DFT results

monoclinic CoSSn [No. 14] / r²SCAN / elastic constant C<sub>44</sub> 84.0 GPa / elastic constant C<sub>55</sub> 69.8 GPa / elastic constant C<sub>66</sub> 96.7 GPa / elastic constant C<sub>15</sub> 17.5 GPa / elastic constant C<sub>25</sub> -17.9 GPa / elastic constant C<sub>35</sub> -20.8 GPa
monoclinic GaIr<sub>2</sub>Mg<sub>8</sub> [No. 12] / r²SCAN / elastic constant C<sub>44</sub> 44.4 GPa / elastic constant C<sub>55</sub> 12.9 GPa / elastic constant C<sub>66</sub> 44.7 GPa / elastic constant C<sub>15</sub> -12.6 GPa / elastic constant C<sub>25</sub> 8.5 GPa / elastic constant C<sub>35</sub> 1.6 GPa